With r2SCAN+rVV10, we obtain for La5 Ru1 Te4 (I4/m, no. 87) a formation energy from the elements of -1.52 eV atom⁻¹.
Calculations on Al1 Ga1 N2 V4 (P-6m2, no. 187) (spin-unpolarized) with r²SCAN yield a formation energy from the elements of -0.87 eV atom⁻¹.
With DFT-LDA, we obtain for Al1 Co2 Si2 (P-3m1, no. 164) a formation energy from the elements of -0.67 eV atom⁻¹.
Calculations on Ba2 O6 Pa1 Y1 (Fm-3m, no. 225) with r²SCAN yield a formation energy from the elements of -3.61 eV atom⁻¹.
Calculations on Co6 Sc12 Te1 (Im-3, no. 204) with r²SCAN yield a formation energy from the elements of -0.28 eV atom⁻¹.
With r2SCAN+U+rVV10, we obtain for Cr1 Mn2 O6 Sb1 (R3, no. 146) a formation energy from the elements of -2.04 eV atom⁻¹.
Calculations on Ga1 Ge1 Hf2 (P21/m, no. 11) with r²SCAN yield a formation energy from the elements of -0.71 eV atom⁻¹.
Calculations on Mn3 Ni5 (Cmmm, no. 65) with r²SCAN yield a formation energy from the elements of -0.22 eV atom⁻¹.
Calculations on C1 N1 Zr4 (I41md, no. 109) with r²SCAN yield a formation energy from the elements of -1.04 eV atom⁻¹.
Calculations on Hf6FeGa2 (P-62m) with r²SCAN yield a formation energy from the elements of -0.32 eV atom⁻¹.
Calculations on Ca2 Ge2 Ni1 (C2/m, no. 12) with r2SCAN+rVV10 yield a formation energy from the elements of -0.65 eV atom⁻¹.
Calculations on Hg12 Mg3 S16 W1 (I-43m, no. 217) with r2SCAN+rVV10 yield a formation energy from the elements of -0.40 eV atom⁻¹.